Computed values

Task: estimate the RPBE//rev-vdW-DF2 result for SiH2Cl2* → SiHCl2* + H* on δ-Ni2Si(100) (b < a < c), Ni-terminated, 5.7 Cl nm⁻² precoverage (slab cell with a surface area of 1.05 nm²).
Answer: transition-state energy relative to the gas-phase reactant 0.27 eV and ΔETS relative to the clean surface (gas-phase reference for both) 1.21 eV

Q: What does r²SCAN+rVV10//rev-vdW-DF2 give for the elementary step Si3H8* → SiH3SiH2SiH2* + H* on the Si termination of Mo3Si(110) at 17.0 nm⁻² O precoverage (slab cell with a surface area of 1.35 nm²) (remark: the same calculation in rev-vdW-DF2 missed its lab check on clean surfaces' barriers; the layer has a lower arrangement that the search missed; the surface itself rearranges; counts from the reactant's rearranged layer; the top may be too high, as its layer is in a higher form than the reactant's; the search may have missed a lower arrangement of the layer; may include a further rebuilding of the surface; a lower path, on which other bonds change too, may exist)?
A: The transition-state energy relative to the gas-phase reactant is 0.53 eV.